DFT results

## HgTl3Br5 [No. 140]
r2SCAN+rVV10 results
ΔEf: -0.81 eV per atom

## β-zirconium nitride bromide
derived from perturbation theory for the dielectric response (r2SCAN) results
highest principal index of refraction: 2.48
maximum principal value of the zirconium Born effective charge tensor: 5.10 e

## BaCd2Pb2 [I4/mmm], wavelength: 532, thickness: 10
PBEsol results
smallest principal value of ħω_p: 3.52 eV
R(532 nm): 59 %
Q_LSP (−ε′/ε″) at 532 nm: 0.42
perceptual lightness L*: 81
a* value: -2
CIELAB yellow-blue coordinate b*: 4

## MgCa2N2 [No. 36]
r²SCAN results
high-frequency relative permittivity: 5.59